{"compound": "Ru at the Σ17 (530)[001] symmetric tilt grain boundary in bcc Mo", "system": "substituting on the most compressed Mo site, one solute atom per 0.87 nm²", "method": "DFT (r2SCAN)", "remark": "this method missed its lab check", "energy of the segregated solute minus that of the solute on a substitutional site in bulk Mo [eV]": -0.77}